Computed values

Crystal & Symmetry & System & Method & Elastic strain energy [meV atom⁻¹] & Average in-plane stress (tensile positive) [GPa] \\
\hline
ordered SnS$_{0.75}$Se$_{0.25}$ & Cmmm, #65 & +0.75% biaxial strain in the (001) plane & DFT-PBEsol & 0.878 & 0.805 \\